- monoclinic MgZn4VO6 (C2/m, no. 12): r2SCAN+U (remark: the magnetic order is undecided) highest magnetic moment on any atom 2.27 Bohr magnetons, saturation magnetic polarisation Js 0.00 T, energetic preference for ferromagnetism over the lowest-lying alternative ordering -1 meV per magnetic atom
- orthorhombic Cu2In2O5 (P2_12_12, no. 18): r2SCAN+U net magnetic moment μ 0.00 μB per atom